When Cu2Al3 [P-3m1] (+1.6% biaxial strain in the (10-10) plane, other dimensions held) is calculated with r²SCAN+D3(BJ), the density of states within about 0.2 eV of the Fermi level is 0.237 states/eV per atom. We ran DFT (r2SCAN) on CaLaAuSSe₂ [Cmcm, No. 63] and found that its hole mass (harmonic mean over directions) is 0.816 m_e. When the calcium copper silicide CaCu₂Si₂ [I4/mmm, No. 139] is calculated with hybrid DFT (HSE06), the density of states within about 0.2 eV of the Fermi level is 0.240 states/eV per atom. We ran hybrid DFT (HSE06) on Cd₆Zn₂Se₅Te₃ [P3m1, No. 156] and found that its theoretical smallest direct gap is 0.890 eV.